Simulation summary

DFT-r2SCAN gives Hf on Zr's site next to Ta on Zr's site in monoclinic ZrO2 in P21/c (charge +1) a net Bader charge of one zirconium atom located 5.2 Å from the centre of the defect of 2.67 e.